With GGA-PBE, we obtain for rhombohedral ZrNbC2 [#166] an E_f of -0.81 eV/atom.

With r2SCAN meta-GGA, we obtain for monoclinic SnSi5Ge2C4 [#6] an E_f of 0.34 eV/atom.

Calculations on Ga2TeSe [R3m] with vdW-DF2 (remark: doubtful: it includes the strain energy of another functional's geometry) yield an E_f of -0.39 eV/atom.

Calculations on orthorhombic BaSrZrTiO6 [#47] with GGA-PBE yield an E_f of -3.21 eV/atom.

Calculations on monoclinic rubidium germanium chloride [#11] with SCAN (remark: doubtful: it includes the strain energy of another functional's geometry) yield an E_f of -1.51 eV/atom.

With rSCAN, we obtain for orthorhombic TaNbW2Se8 [#25] (remark: doubtful: it includes the strain energy of another functional's geometry) an E_f of -0.78 eV/atom.

With GGA-PBEsol, we obtain for monoclinic Hf4Zr2C5N [#6] an E_f of -1.20 eV/atom.

With PET-MAD-S 1.6 (machine-learned potential), we obtain for ScAl3N4 [Pm-3m] an E_f of -1.52 eV/atom.

With r2SCAN meta-GGA, we obtain for tetragonal Sr2TiSnO6 [#123] (remark: doubtful: it includes the strain energy of another functional's geometry) an E_f of -2.99 eV/atom.

Calculations on W3Mo2Si10 [C2/m] with rVV10 (remark: doubtful: it includes the strain energy of another functional's geometry) yield an E_f of -0.25 eV/atom.

Calculations on trigonal Ta3NbV2N6 [#150] with PET-OMAD-S (machine-learned potential) yield an E_f of -1.24 eV/atom.

Calculations on monoclinic Al2InGa9N12 [#8] with r2SCAN meta-GGA (remark: doubtful: it includes the strain energy of another functional's geometry) yield an E_f of -0.72 eV/atom.

Calculations on Mg3Zn2CdS3Se3 [P31m] with GGA-PBEsol yield an E_f of -1.01 eV/atom.

Calculations on orthorhombic ordered In0.2Ga0.8As [#44] with WC (remark: doubtful: it includes the strain energy of another functional's geometry) yield an E_f of -0.27 eV/atom.

With SevenNet-l3i5 (machine-learned potential), we obtain for orthorhombic Ir6Pt [#71] an E_f of 0.01 eV/atom.

With GGA-PBEsol, we obtain for tetragonal BaZnAsF [#129] an E_f of -1.88 eV/atom.

Calculations on monoclinic Bi4Sb4TeSe11 [#6] with PBE+D3(BJ) yield an E_f of -0.33 eV/atom.

Calculations on rhombohedral NaBa3SbO6 [#167] with PBE+D3 (remark: doubtful: it includes the strain energy of another functional's geometry) yield an E_f of -2.28 eV/atom.

Calculations on SnSi3C4 [Cm] with DFT-LDA (remark: doubtful: it includes the strain energy of another functional's geometry) yield an E_f of 0.71 eV/atom.

Calculations on tetragonal NaLaHf2O6 [#121] with MACE-MPA-0 (machine-learned potential) yield an E_f of -3.43 eV/atom.

With DFT-LDA, we obtain for Ba2MnO3 [C2/c] (remark: not the ground state; doubtful: it includes the strain energy of another functional's geometry) an E_f of -2.51 eV/atom.

Calculations on rhombohedral ordered Si0.5Ge0.1Sn0.4 [#160] with r2SCAN meta-GGA (remark: doubtful: it includes the strain energy of another functional's geometry) yield an E_f of 0.13 eV/atom.

Calculations on orthorhombic Sn2SiGeO8 [#47] with GGA-PBE (remark: doubtful: it includes the strain energy of another functional's geometry) yield an E_f of -1.70 eV/atom.

Calculations on PbSb2Te4 [R-3m] with DFT-LDA (remark: doubtful: it includes the strain energy of another functional's geometry) yield an E_f of -0.16 eV/atom.